DFT results

## low-density amorphous structure of InGaZnO$_{4}$ at 5.24 grams per cubic centimetre, O atom (bonded to 1 In, 1 Ga and 1 Zn at 1.78 to 2.31 Å), defect-free quenched configuration #4
r2SCAN with semicore states results
remark: such values missed their lab check; a learned potential made the glass
¹⁷O quadrupolar coupling constant C_Q: 5.12 MHz

## hydroxylated ($\bar{1}$11) surface of monoclinic HfO$_{2}$ with 2.3 terminal and 2.3 bridging OH groups per nm², surface O atom (bonded to H and Hf, and to Hf of the adsorbate; donating an H bond to O; 0.3 Å above the adsorbate-free surface's top heavy atom) beside intact adsorbed Hf(OMe)4, surface coverage 0.76 nm⁻²
r2SCAN+rVV10 results
remark: a bond of the surface opens
r(O-H): 0.97 Å
r(O-Hf): 2.21 Å
surface–adsorbate O–Hf bond length: 2.06 Å
H···O hydrogen-bond length (as donor): 2.08 Å

## clean Si(001)-2×1, band of the symmetric Si-H stretch of SiH2 bonded to two Si (one mode per cell) at the reacting site after the step SiH2(g) → SiH2* (at the two atoms of one dimer (bare Si and bare Si)), 2.4 nm² cell
r2SCAN+rVV10 results
remark: the product may have lower forms
average bond length for the stretching mode: 1.483 Å
longitudinal interatomic force constant (Cartesian IFC) of the bond: 17.0 eV/Å²

## isolated neutral Cr–In atom pair, for the lowest state found, signed by the polarity of the indium end
scalar-relativistic r2SCAN results
dipole moment at a separation of 1.2 Å: -0.48 D
dipole moment at a separation of 1.3 Å: -2.84 D
dipole moment at a separation of 1.4 Å: -3.30 D
dipole moment at a separation of 1.5 Å: -3.54 D
dipole moment at a separation of 1.6 Å: -0.57 D
dipole moment at a separation of 1.8 Å: -1.02 D

## bare a-Al$_{2}$O$_{3}$, reaction AlCl3(NH3)* + NH3(g) → AlCl3(NH3)2* at a top Al atom (originally bonded to 3 O), surface area of 1.11 nm² per cell
HSE06-D3(BJ)//r2SCAN+rVV10 results
remark: not checked against measurements; a state may be metastable; one patch of a glass that a learned potential made
ligand uptake energy (negative = exothermic): -0.95 eV

## GeSi3 (P-4m2), interstitial Au, an ordered alloy
r2SCAN with HSE06 band edges results
remark: a lower state may be missing; this method missed its lab check
highest stable charge q: 1 e

## wurtzite AlN (P63mc), La on Al's site, neutral, 1e20 defects/cm³
r2SCAN + T-matrix and Boltzmann transport results
remark: this method missed its lab check
mean phonon-defect scattering rate τ⁻¹ at 2 THz from the force-constant perturbation V$_{K}$ alone: 1.8 ns⁻¹
mean phonon-defect scattering rate τ⁻¹ at 3 THz from the force-constant perturbation V$_{K}$ alone: 15 ns⁻¹
mean phonon-defect scattering rate τ⁻¹ at 4 THz from the force-constant perturbation V$_{K}$ alone: 120 ns⁻¹
mean phonon-defect scattering rate τ⁻¹ at 6 THz from the force-constant perturbation V$_{K}$ alone: 180 ns⁻¹
mean phonon-defect scattering rate τ⁻¹ at 8 THz from the force-constant perturbation V$_{K}$ alone: 110 ns⁻¹
mean phonon-defect scattering rate τ⁻¹ at 12 THz from the force-constant perturbation V$_{K}$ alone: 47 ns⁻¹

## W((CH3)3CN)2(CH3NCH2)(N(CH3)2) adsorbed on W(110)
r2SCAN+rVV10//rev-vdW-DF2 results
remark: the same calculation in rev-vdW-DF2 missed its lab check
ΔE$_{form}$ (ref. W(s), CH$_{4}$(g), NH$_{3}$(g), H$_{2}$(g)): 6.00 eV

## gaseous TeMe(SiH3)
PBE0-D3(BJ) results
total dipole moment: 1.17 D
energy of the highest-lying occupied molecular orbital: -6.16 eV
theoretical ε$_{LUMO}$ − ε$_{HOMO}$: 5.28 eV
ZPVE: 161.7 kJ/mol
S°_298: 338 J/(mol K)
harmonic frequency of the mode with the highest IR intensity: 881 cm-1

## amorphous phase of In-Ga-Zn-O with 2:3:1 cation stoichiometry, O atom (neighbours Ga at 1.85 Å (which has 4 O), Zn at 1.94 Å (4 O), Zn at 2.04 Å (4 O), In at 2.39 Å (4 O); 2.77 Å from the defect) at an O vacancy (charge +1; the missing O was bonded to 2 In, 1 Ga and 1 Zn; nearest metals Zn at 1.6 Å, In at 1.9 Å, In at 2.4 Å, Ga at 2.6 Å and Ga at 3.7 Å)
DFT (r2SCAN) results
remark: a learned potential made the glass; it may ionize in a larger cell; this form is never the stable one in HSE06
N$_{s}$↑ − N$_{s}$↓ in the atom's PAW sphere: 0.011 electrons
p-orbital spin population in the atom's PAW sphere: 0.053 electrons

## amorphous hydrogenated silicon carbonitride (a-SiCN:H) containing 39 at.% hydrogen (Si$_{36}$N$_{22}$C$_{28}$H$_{54}$ model), reaction Si-CH3 + NH3 → Si-NH2 + CH4 of one molecule with one Si-CH3 bond, site selected as typical, Si–C distance 1.87 Å, first shell of 1 N and 3 C for the attacked Si, 3 H and 1 Si for the leaving C, Si–C–neighbor angles 105°, 113°, 116°
r2SCAN+rVV10 results
remark: this method missed its lab check on reaction energies; the glass is a bond-switching model
energy of reaction (referenced to the free gas and pristine glass, with the byproduct desorbed to the gas phase, negative when favorable): -0.81 eV

## one F atom replacing one O atom in amorphous In-Ga-Zn oxide (In:Ga:Zn atomic ratio 2:2:1)
HISS results
remark: a learned potential made the glass; not checked against measurements; some sites trap no further electrons; some of its traps are shallow in r2SCAN, and may ionise in a larger cell
standard deviation over sites of the Fermi level at which charge states +1 and -1 have equal formation energy: 0.27 eV

## clean C54-TiSi$_{2}$(001) slab, Si atom (in SiH2; bonded to 2 H, and to 2 Si and Ti of the surface) of reacted SiH2Cl2 (split into SiH2 (on Si and Ti) and 2 × Cl (on Ti)), surface coverage 0.64 nm⁻²
r2SCAN ΔSCF on r2SCAN+rVV10 geometries results
remark: its lab check passed, but had no case like this; the thin slab distorts; the surface is metastable, as it has a lower form; other products may be lower
Fermi-referenced Si 2p3/2 XPS binding energy calibrated to a single measured peak: 99.39 eV
Si 2p3/2 core-level shift with respect to the substrate line: 0.42 eV
Si 2p3/2 BE shift from the substrate line (initial-state part only): 0.21 eV
core-hole screening contribution to the Si 2p3/2 BE shift relative to the substrate signal: 0.21 eV

## β-Si$_{3}$N$_{4}$(0001) slab terminated by 6.0 NH$_{2}$ and 6.0 NH per square nanometer of surface, C atom (in C5H7O2, which has no bond to the surface; bonded to 3 H and C; one of 2 alike) of reacted acetylacetone (enol) (split into C5H7O2 (with no bond to the surface) and H (on N)), surface coverage 0.67 nm⁻²
PBEsol ΔSCF on r2SCAN+rVV10 geometries results
remark: its lab check passed, but had no case like this; other products may be lower
C 1s BE (vs. E$_{vac}$ of the adsorbate-free surface, one-point calibration to experiment): 288.92 eV

## Co(0001) + adatom, reaction Co* + 2 H(Me2amd)(g) → Co(Me2amd)2(g) + H2(g) (Me2amd = N,N'-dimethylacetamidinate) at the added Co atom (originally bonded to 3 Co), surface area of 1.31 nm² per cell
rev-vdW-DF2//r2SCAN+rVV10 results
remark: not checked against measurements; another spin state is close in energy
ΔE$_{rxn}$ per atom removed (overall reaction): 0.49 eV

## gaseous SiH2(thf), name: dihydrido(tetrahydrofuran)silicon
r2SCAN-D4//ωB97X-D3(BJ) results
remark: not checked against measurements
VIE: 7.17 eV
IE_ad: 6.37 eV
adiabatic electron affinity (optimised anion fragmented but still loosely held together): 0.64 eV
vertical detachment energy of the anion (weakly bound fragments): 1.63 eV

## O vacancy close to the interface between SiO$_{2}$ and 4H-SiC(1$\bar{1}$00), 2.6 Å from interface 2 in a-SiO$_{2}$, coordinated by 2 Si
hybrid DFT (HSE06) results
remark: one site in one model; this method missed its lab check
effective correlation energy U (negative for negative-U behavior), charge state +1: -0.71 eV

## amorphous phase of In-Ga-Zn-O with 10:1:1 cation stoichiometry, In atom (bonded to 5 O at 2.08 to 2.19 Å) (the higher in coupling of 2 such), defect-free quenched configuration #4
r2SCAN with semicore states results
remark: such values missed their lab check, which had only other elements; a learned potential made the glass
¹¹⁵In C_Q: 223 MHz

## fifth transition state in the aqueous cleavage of the Si-N bond of Si(NH2)3-N(CH3)SiH3 (a cluster model of SiCN) by HF with H3O⁺, 3 further explicit waters, etchant at 1 mol/L, its parts already together, associative path; at this point: H transfer
ωB97M-V/SMD//B3LYP-D4 results
Wiberg bond order between the central Si and the leaving N: 0.46
charge of the central Si in Knizia's intrinsic atomic orbital scheme: 1.76 e
IAO charge on the leaving N: -0.78 e

## tetragonal (P42/nmc) ZrO$_{2}$:Co with Co at a cation-site fraction of 9.38% and compensating V_O at an O-site fraction of 4.69%, fully relaxed Zr$_{29}$Co$_{3}$O$_{61}$ supercell, one special quasi-random structure
r2SCAN+rVV10 results
remark: not checked against measurements
pseudocubic short-axis length: 5.073 Å
length of the middle pseudocubic axis: 5.074 Å
longest pseudocubic lattice parameter: 5.146 Å

## loss of one H from AlH$_{2}$(N(CH$_{3}$)$_{3}$)* to form AlH(N(CH$_{3}$)$_{3}$)* and H* on mixed Al/Ir-terminated IrAl(110)
harmonic transition-state theory on optB88-vdW//rev-vdW-DF2 results
remark: the same calculation in rev-vdW-DF2 missed its lab check on barriers; a bond is so stretched that an adsorbate may be little more than its pieces
log₁₀ of the forward rate constant k$_{f}$ (s⁻¹) at 200 °C: 11.1
log₁₀ of the forward rate constant k$_{f}$ (s⁻¹) at 300 °C: 11.4
log₁₀ of the forward rate constant k$_{f}$ (s⁻¹) at 400 °C: 11.7
300 °C reverse rate constant per site at unit coverages, log10(k/s⁻¹): 10.2

## Sb-doped polar orthorhombic ZrO$_{2}$ (Pca2₁) with Sb on 18.8% of cation sites and charge-compensating vacancies on 4.69% of O sites, stress-free, one Zr$_{26}$Sb$_{6}$O$_{61}$ SQS, monodomain, 1 = long axis, 3 = polarization direction with fluorite as the nonpolar reference
DFT (r2SCAN) results
remark: not checked against measurements
elastic tensor component C$_{44}$: 72 GPa
elastic tensor component C$_{55}$: 49 GPa
elastic tensor component C$_{66}$: 86 GPa

## HI/Ir(111), clean surface, coverage 0.98 × 10¹⁴ cm⁻², molecular state
r2SCAN+rVV10 results
remark: this method missed its lab check; at best metastable, as a reacted form is lower in r2SCAN+rVV10
energy of adsorption, negative when adsorption is favorable: -0.78 eV

## CH$_{2}$CNHCH$_{2}$/Ru(0001)
optB88-vdW//rev-vdW-DF2 results
remark: the same calculation in rev-vdW-DF2 missed its lab check
formation energy relative to CH$_{4}$(g), NH$_{3}$(g) and H$_{2}$(g): 2.31 eV

## CO-precovered Mo(110) (10.7 CO per nm²) with adsorbed CO$_{2}$, in-plane cell area 1.12 nm²
rev-vdW-DF2 results
adsorbate O–C bond length: 1.17 Å

## polar dissociation of an isolated IrBr$_{4}$ molecule to IrBr$_{3}$⁺ and Br⁻ by electron impact
ωB97M-V//ωB97X-D3(BJ) results
remark: not checked against measurements; a ground state's spin is unsure
thermodynamic threshold (T = 0 K): 7.72 eV

## Nb-for-Mo substitution in a suspended 2H Janus MoSSe monolayer
r2SCAN+rVV10 + spin-orbit coupling results
remark: such values missed their lab check
transition level ε(0/1−) measured from the VBM: 0.46 eV
transition level ε(0/1−) measured down from the CBM: 1.14 eV
vacuum-aligned ε(0/-1): -5.36 eV

## diamond-cubic Ge (Fd$\bar{3}$m), P$_{i}$ center, q = +1
HSE06 (partly with r2SCAN force constants) + T-matrix results
remark: not checked against measurements; from a small supercell, whose images affect the defect strongly
resonant frequency of phonon–defect scattering: 1.1 THz

## clean CoSi$_{2}$(111) surface with Si–Co–Si trilayer termination, surface Si atom (bonded to 3 Co and 3 Si, and to Al of the adsorbate; 0.1 Å below the adsorbate-free surface's top heavy atom) beside intact adsorbed AlMe3, surface coverage 0.91 nm⁻²
r2SCAN ΔSCF on r2SCAN+rVV10 geometries results
remark: its lab check passed, but had no case like this; at best metastable, as a reacted form is lower
Fermi-referenced Si 2p3/2 XPS binding energy calibrated to a single measured peak: 98.61 eV
Si 2p3/2 core-level shift with respect to the substrate line: -0.78 eV
Si 2p3/2 BE shift from the substrate line (initial-state part only): -0.57 eV
core-hole screening contribution to the Si 2p3/2 BE shift relative to the substrate signal: -0.21 eV

## single Rh atom on freestanding 1T-TiS$_{2}$ monolayer with two S vacancies at nearest sites on opposite faces, at the site where it adsorbs
r2SCAN+rVV10 results
remark: the spin state depends on the k-mesh
Rh magnetic moment (Hirshfeld): 0.00 μB
net spin moment: 0 μB

## Ta$_{3}$N$_{5}$ (Cmcm), B$_{Ta}$ center, 8f Wyckoff site, 6 N neighbours at a mean 2.09 Å, Δμ_B = -1.73 eV, Δμ_Ta = -1.68 eV
r2SCAN with HSE06 band edges results
remark: not checked against measurements
defect formation energy at the valence band maximum (q = +4): -0.22 eV
defect formation energy at the valence band maximum (q = +2): 2.71 eV
defect formation energy at the valence band maximum (q = -2): 6.75 eV
defect formation energy at mid-gap: 4.33 eV

## a 4-layer stack of InSe in AbbA CaaC AbbA BccB stacking, sites lettered from the bottom, anions in capitals
DFT (LDA) results
remark: not checked against measurements
vdW gap d$_{vdW}$ between layers 1 and 2 from the bottom (atomic plane to atomic plane): 2.868 Å
vdW gap d$_{vdW}$ between layers 2 and 3 from the bottom (atomic plane to atomic plane): 2.868 Å
vdW gap d$_{vdW}$ between layers 3 and 4 from the bottom (atomic plane to atomic plane): 2.867 Å